DFT results

NH* + * → H* + N* on Ru(0001), with * a surface site was studied in rev-vdW-DF2 (remark: this method missed its lab check), where its activation barrier from the adsorbed reactant equals 1.07 eV.
Within r²SCAN, an O atom (bonded to 1 In, 1 Ga and 1 Zn; 2.78 Å from the defect) at an O vacancy holding one H (charge -1; as H on metal; the missing O was bonded to 1 In, 2 Ga and 1 Zn; nearest metals Ga at 1.8 Å, In at 2.5 Å, Ga at 2.5 Å, Zn at 2.7 Å and Zn at 2.9 Å) in low-density amorphous InGaZnO4 (5.53 g/cm³) (remark: not checked against measurements; a learned potential made the glass; it may ionize in a larger cell; metals trap two of the electrons, and in HSE06 such forms are almost never as stable as charge +1; includes a lasting rearrangement of the glass; without the cell's charged background, about 0.2 eV higher per unit of positive charge; with the core hole its sign may differ) is found to have an initial-state O 1s binding-energy shift (relative to its element's mean in the defect-free film) of 0.07 eV and an initial-state O 1s binding-energy shift (relative to the same atom without the defect) of 0.35 eV.
Within r²SCAN ΔSCF on r²SCAN+rVV10 geometries, a Cl atom (in Cl3MoO; bonded to Mo) of reacted MoOCl4 (split into Cl3MoO (on Ir) and Cl (on Ir)) on bare Ir(111) slab (coverage = 0.98/nm2) (remark: its lab check passed, but had no case like this; other products may be lower; a charge-transfer final state, so the main line may lie higher) is found to have a core-level Cl 2p3/2 binding energy (from the Fermi level, calibrated to one measured line) of 197.98 eV.
Within r²SCAN+rVV10, a freestanding (001)-oriented ZrO2 thin film 4 cation layers thick, cut from the ferroelectric orthorhombic Pca2_1 phase (spontaneous polarization along c, positive termination gains 1 F⁻ and negative termination has 1 O swapped for F, both per 27 Å²) (remark: not checked against measurements) is found to have a change from the bulk in the spacing between cation layers 1 and 2 (counted from the polarization's positive face) of -5.5 %, a change from the bulk in the spacing between cation layers 2 and 3 (counted from the polarization's positive face) of -0.1 % and a change from the bulk in the spacing between cation layers 3 and 4 (counted from the polarization's positive face) of -1.5 %.
GaN (wurtzite), Zn content 8.33% and Hf content 8.33% of cation sites (0 GPa, one Ga40Zn4Hf4N48 quasirandom supercell, spatially uniform +P to −P switching through P6_3/mmc) was studied in r²SCAN+rVV10 (remark: this method missed its lab check; real films switch at far lower fields), where its intrinsic coercive field from the path's steepest slope (forward) equals 31.3 MV/cm and its intrinsic coercive field from the path's steepest slope (backward) equals 30.3 MV/cm.
Within PBEsol on HSE06 geometries, a Si dangling bond (backed by three C) with added F (charge 0; 0.1 Å into the 4H-SiC from the interface at the Si face (0001) of 4H-SiC; nearest its centre are F at 0.8 Å, Si at 0.8 Å and C at 2.1 Å) in a stack of SiO2 on polar 4H-SiC surfaces (remark: atoms' shifts narrowly missed their lab check; one small model of the interface) is found to have an initial-state Si 2p binding-energy shift caused by the defect (one atom 0.8 Å from the defect's centre) of 0.79 eV, an initial-state C 1s binding-energy shift caused by the defect (one atom 2.1 Å from the defect's centre) of -0.02 eV, an initial-state C 1s binding-energy shift caused by the defect (one atom 2.2 Å from the defect's centre) of 0.03 eV, an initial-state C 1s binding-energy shift caused by the defect (one atom 2.3 Å from the defect's centre) of 0.09 eV, an initial-state O 1s binding-energy shift caused by the defect (one atom 2.9 Å from the defect's centre, the lower in value of 2 sorts there) of -0.27 eV and an initial-state O 1s binding-energy shift caused by the defect (mean over 2 atoms 2.9 Å from the defect's centre, the higher in value of 2 sorts there) of -0.07 eV.
The reaction [C2F3O2]* + Ru(tmm)(CO)3 → [C2F3O2]Ru(tmm)(CO)2* + CO (Ru(tmm)(CO)3 = tricarbonyl(trimethylenemethane)ruthenium) at a full inhibitor layer of CF3COOH (bound by CF3COOH → C2O2F3* + ½ H2; 6.1 per nm²) on bare Cu(111) (1.48 nm² cell, gas at 10 Pa) was studied in transition-state theory on r²SCAN+rVV10 (remark: not checked against measurements; with estimated vibrations), where its Arrhenius activation energy of desorption of the gaseous product (250 °C) equals 0.18 eV, its log10 of the prefactor of desorption of the gaseous product in s⁻¹ (250 °C) equals 14.0 and its log10 of the rate constant of desorption of the gaseous product in s⁻¹ (250 °C) equals 12.3.
Within ωB97M-V//ωB97X-D3(BJ), gaseous Ir(acac) (name: (acetylacetonato)iridium) (remark: not checked against measurements) is found to have a vertical ionization energy of 6.77 eV, an adiabatic ionization energy of 6.74 eV and a vertical electron affinity of 0.17 eV.
Within rev-vdW-DF2, *CH2 → *CH + *H over Co(0001) (remark: not checked against measurements) is found to have a reaction energy (each species adsorbed separately) of -0.38 eV.
wurtzite GaN with 8.33% Er on the cation sublattice (fully relaxed, one Ga44Er4N48 SQS, lowest unconstrained polarization switching pathway found for 48 f.u.) was studied in LDA (remark: not checked against measurements), where its switching barrier equals 105.0 meV per formula unit.
Within r²SCAN+rVV10+SOC, Mg_Sn defect in a free-standing 1T-SnS2 monolayer (remark: the same atoms are lower as another defect; such values missed their lab check) is found to have a transition level above valence band (+2/+1) of -0.37 eV, a transition level below conduction band (+2/+1) of 2.33 eV, a transition level relative to the vacuum level (+2/+1) of -7.48 eV, a transition level above valence band (+1/0) of 0.17 eV, a transition level below conduction band (+1/0) of 1.78 eV and a transition level relative to the vacuum level (+1/0) of -6.94 eV.
Within ωB97M-V/C-PCM//B3LYP-D4, the aqueous cleavage of the Si-C bond of Si(OSiH3)3-CH3 (a cluster model of a low-k organosilicate) by F⁻ with NH4⁺ (3 further explicit waters, etchant at 1 mol/L, its parts already together, an alternative to the lowest path found, associative path) (remark: this method missed its lab check) is found to have a Gibbs energy barrier at 25 °C (largest rise from the reactants or any minimum reached first) of 184.7 kJ/mol.
the reaction SnF2(OH)(g) + e⁻ → SnF(OH)⁺(g) + F⁻(g) + e⁻ was studied in B2GP-PLYP-D3(BJ)//ωB97X-D3(BJ) (remark: not checked against measurements), where its thermochemical threshold energy at 0 K equals 9.53 eV.
Within B2GP-PLYP-D3(BJ)//ωB97X-D3(BJ), the gas-phase dissociation Te(iPr) → Te + iPr (remark: not checked against measurements; a structure keeps a stray imaginary mode) is found to have a bond dissociation energy at 0 K of 2.05 eV.
Within r²SCAN + T-matrix and Boltzmann transport, silicon vacancies in zinc-blende Ge0.5Si0.5 (ordered model, q = +2, n_def = 1×10²⁰ cm⁻³, without phonon-carrier scattering) (remark: this method missed its lab check on dopants that give free carriers; the change in the bonds probably reaches beyond the atoms calculated; the real, disordered material conducts heat much less well; a lower structure may have been missed; this charge state may not be the stable one; rough, as an atom is too loosely held to be harmonic; sensitive to a small gap between the defect's levels) is found to have a lattice thermal conductivity at 200 K of 30.5 W/(m K), a lattice thermal conductivity at 400 K of 20.0 W/(m K) and a lattice thermal conductivity at 600 K of 16.1 W/(m K).
Within r²SCAN ΔSCF on r²SCAN+rVV10 geometries, a C atom (bonded to H, O and 2 C) of gaseous 1-dimethylamino-2-propanol (Hdmap) (isolated molecule) is found to have a core-level C 1s binding energy (from the vacuum level, calibrated to one measured line) of 291.87 eV, a core-level C 1s binding-energy shift (relative to C bonded to 4 H in gaseous CH4) of 1.03 eV, an initial-state part of the C 1s shift (relative to C bonded to 4 H in gaseous CH4) of 1.86 eV and a final-state (screening) part of the C 1s shift (relative to C bonded to 4 H in gaseous CH4) of -0.83 eV.
Interstitial O in 3C-SiC [F-43m] (neutral, 1e20 defects/cm³) was studied in HSE06 (partly with r²SCAN force constants) + T-matrix and Boltzmann transport (remark: the same calculation in r2SCAN missed its lab check; from a small supercell, whose images affect the defect strongly; rough, as an atom is too loosely held to be harmonic), where its reduction of the lattice thermal conductivity at 300 K equals 51 % and its added thermal resistivity at 300 K equals 1.9 m K/kW.
Within HSE06, titanium incorporated on the silicon sublattice (Ti_Si) in sinoite (Si2N2O) (charge -1, spin 1/2, about C1 symmetry, nucleus: Ti with 1 O at 1.84 Å and 3 N at 1.95 to 1.97 Å, part of the defect and with the most spin) (remark: transition-metal guests' couplings missed their lab check; much of the isotropic part may be the PAW potential's error; the orbital term is left out, and may be large) is found to have an isotropic ⁴⁷Ti hyperfine coupling a of 35.5 MHz.
Within HSE06 on r²SCAN geometries, an O atom (bonded to 2 In and 1 Zn at 2.07 to 2.27 Å) in amorphous indium zinc oxide with an atomic In:Zn ratio of 1:1 (pristine structure from quench run 3) (remark: such values missed their lab check; a learned potential made the glass; the sign means little, as η is near 1) is found to have a quadrupole coupling C_Q of ¹⁷O of 3.88 MHz.
The reaction SiH2Cl2(g) → SiH2Cl* + Cl* (dissociative adsorption) at the two atoms of one dimer (bare Ge and bare Ge) on Cl/Ge(001)-(2×1), Cl-covered everywhere but the reaction site (A = 2.56 nm² per surface cell) was studied in transition-state theory on r²SCAN+rVV10 (remark: this method missed its lab check on barriers), where its log10 of the rate of crossing the barrier in s⁻¹ (from the gas at 1 Torr, per free site, 300 °C) equals 1.3, its log10 of the rate of crossing the barrier in s⁻¹ (from the gas at 1 Torr, per free site, 400 °C) equals 1.2, its log10 of the rate of crossing the barrier in s⁻¹ (from the gas at 1 Torr, per free site, 500 °C) equals 1.2, its log10 of the rate constant of crossing the barrier in s⁻¹ (from the adsorbed state, 300 °C) equals 6.8, its log10 of the rate constant of crossing the barrier in s⁻¹ (from the adsorbed state, 400 °C) equals 7.6 and its log10 of the rate constant of crossing the barrier in s⁻¹ (from the adsorbed state, 500 °C) equals 8.2.
An indium–vacancy defect pair (In_Zn–V_O) in zincite (ZnO) (charge +1, atom: Zn with 3 O at 1.94 to 1.96 Å, 2.0 Å from the defect) was studied in PBEsol ΔSCF on r²SCAN geometries (remark: such values missed their lab check, which had only other elements), where its core-level Zn 2p binding-energy shift (relative to the perfect crystal) equals 0.86 eV.
Within RPBE//rev-vdW-DF2, CH3CH2OH on W(110) (remark: the same calculation in rev-vdW-DF2 missed its lab check) is found to have an adsorption energy (negative if bound) of -0.27 eV and a formation energy (against CH4(g), H2O(g) and H2(g)) of 1.66 eV.
Within PBEsol, LuCuAs2 [P4/nmm] (relaxed using the r2SCAN functional) is found to have a product ρλ of resistivity and mean free path (constant mean free path, along a) of 13.2 ×10⁻¹⁶ Ω m², a product ρλ of resistivity and mean free path (constant mean free path, along c) of 129 ×10⁻¹⁶ Ω m² and a product ρλ of resistivity and mean free path (constant mean free path, from the conductivity's mean over directions) of 18.9 ×10⁻¹⁶ Ω m².
Ta-substituted PtSi(011) (Si-terminated, one Si → Ta, site depth 5.1 Å) (unit cell with b < a < c) was studied in RPBE on rescaled rev-vdW-DF2 geometries (remark: the same calculation in rev-vdW-DF2 missed its lab check on pure metals), where its substitution energy (Ta taken from solid Ta, Si returned to solid Si) equals 1.79 eV.
Within transition-state theory on rev-vdW-DF2//r²SCAN+rVV10, the reaction [C2H3O2]* + Hf(OiPr)4 → OiPr* + [C2H3O2]Hf(OiPr)3 (Hf(OiPr)4 = tetraisopropoxohafnium) at a full inhibitor layer of acetic acid (bound by AcOH + NH2* → C2H3O2* + NH3; 4.3 per nm²) on NH2/NH-terminated amorphous Si3N4 (4.3 NH2/nm², 4.3 NH/nm²) (surface cell area 1.16 nm², p = 10 Pa) (remark: not checked against measurements; crowded by its periodic images; its edge-sharing tetrahedra may be unusually reactive; one patch of a glass that a learned potential made; the slab has a lower form; with estimated vibrations) is found to have a log10 of the rate constant of the reaction from the adsorbed state in s⁻¹ (250 °C) of -12.2.
Within RPBE, β1-Ni3Si (remark: not checked against measurements) is found to have an electron-phonon coupling constant λ of 0.124, a transport electron-phonon coupling constant λ_tr of 0.158 and a logarithmic average phonon energy ω_log of 15.5 meV.
An O atom (bonded to C, and to Hf of the surface) of intact adsorbed HCOOH on clean monoclinic HfO2(-111) surface (coverage = 0.76/nm2) was studied in PBEsol ΔSCF on r²SCAN+rVV10 geometries (remark: its lab check passed, but had no case like this; at best metastable, as a reacted form is lower), where its core-level O 1s binding energy (from the vacuum level of the adsorbate-free surface, calibrated to one measured line) equals 536.47 eV and its core-level O 1s binding-energy shift (relative to the substrate's own line) equals 0.81 eV.
polar orthorhombic ZrO2 (space group 29) with a cation-site C fraction of 6.25% (fully relaxed, one Zr30C2O64 special quasirandom structure (SQS), single-domain, x_1 along the long axis and x_3 along P, with P referenced to fluorite) was studied in r²SCAN+rVV10 (remark: not checked against measurements), where its piezoelectric constant e33 equals -0.86 C/m², its piezoelectric constant e31 equals -1.24 C/m², its piezoelectric constant e32 equals -1.32 C/m², its piezoelectric constant e15 equals -0.18 C/m² and its piezoelectric constant e24 equals 0.57 C/m².
Within RPBE ΔSCF on r²SCAN+rVV10 geometries, a C atom (bonded to 3 H and In; C-In 2.18 Å; one of 2 alike) of intact adsorbed InMe3 on Mo(110) slab with a p(2×1) array of O adatoms in threefold-coordinated hollows (½ monolayer) (coverage = 0.89/nm2) (remark: its lab check passed, but had no case like this; at best metastable, as a reacted form is lower) is found to have a core-level C 1s binding energy (from the Fermi level, calibrated to one measured line) of 282.84 eV.
An O atom (bonded to 1 Ga and 2 Zn; 3.35 Å from the defect) at interstitial H (charge -1; as a hydroxyl; nearest metals Zn at 2.5 Å, Zn at 2.7 Å, Zn at 2.8 Å, Ga at 2.9 Å and Ga at 3.0 Å) in amorphous gallium zinc oxide with an atomic Ga:Zn ratio of 1:2 was studied in r²SCAN (remark: such values missed their lab check; a learned potential made the glass; it may ionize in a larger cell; metals trap two of the electrons, and in HSE06 such forms are almost never as stable as charge +1), where its quadrupole coupling C_Q of ¹⁷O equals 5.08 MHz and its field-gradient asymmetry η equals 0.04.
the gas-phase dissociative ionization e⁻ + MgH(NHMe) → MgH⁺ + NHMe + 2 e⁻ was studied in ωB97M-V//ωB97X-D3(BJ) (remark: not checked against measurements), where its thermochemical threshold energy at 0 K equals 10.10 eV.
one Si adatom on O/TiN(111) (θ_O = 1 ML, O on the sites of the next N layer) was studied in r²SCAN+rVV10 (remark: this method missed its lab check on barriers; an idealized termination), where its hopping diffusion barrier in the easiest direction equals 0.270 eV.